[G0W0 from r2SCAN + r2SCAN relaxation energies] ordered Hf0.5Zr0.5O2 (space group P21, No. 4), Li_{Zr}, ordered alloy (remark: the host's gap may be too narrow; the carriers probably lie mostly on the host's atoms; not converged with the cell's size; not checked against measurements): (−3/−1) transition level above the valence band = 1.62 eV